Simulation summary

formula & space group & case & functional & result \\
\hline
HfZr3 & P6/mmm & (11-20) surface, slab: large & BEEF-vdW, on RPBE's structures & energy of adsorption E_ad of hydrogen at the BEEF-vdW level -1.02 eV \\
Al3GaFe4 & Pmmm & (0 0 1) facet & BEEF-vdW, on RPBE's structures & energy of adsorption E_ad of hydrogen at the BEEF-vdW level 0.10 eV; energy of adsorption E_ad of nitrogen at the BEEF-vdW level -0.83 eV; difference in adsorption energies ΔE_ads(H) − ΔE_ads(N) at the BEEF-vdW level 0.93 eV \\
Ir5Ru3 & I-4m2 & (1 1 4) facet & BEEF-vdW, on RPBE's structures & energy of adsorption E_ad of hydrogen at the BEEF-vdW level -0.40 eV; energy of adsorption E_ad of sulfur at the BEEF-vdW level -2.39 eV; difference in adsorption energies ΔE_ads(H) − ΔE_ads(S) at the BEEF-vdW level 1.99 eV \\
η-Hf3N2 & R-3m & (01-15) surface & BEEF-vdW, on RPBE's structures & energy of adsorption E_ad of hydrogen at the BEEF-vdW level -1.27 eV \\
C54 TiSi2 & Fddd & (111) surface & BEEF-vdW, on RPBE's structures & energy of adsorption E_ad of hydrogen at the BEEF-vdW level -0.14 eV; BEEF-vdW adsorption energy of CO -1.05 eV; hydrogen adsorption energy minus CO adsorption energy calculated with the BEEF-vdW functional 0.92 eV \\
CoNb4Si & P4/mcc & (2 1 1) facet & BEEF-vdW, on RPBE's structures & energy of adsorption E_ad of hydrogen at the BEEF-vdW level -0.89 eV \\
TaHfB4 & P6/mmm & (10-12) facet & BEEF-vdW, on RPBE's structures & energy of adsorption E_ad of hydrogen at the BEEF-vdW level -0.62 eV \\
Rh4Tm5Ge10 & P4/mbm & (1 1 0) facet, slab: large & BEEF-vdW, on RPBE's structures & energy of adsorption E_ad of hydrogen at the BEEF-vdW level -0.54 eV \\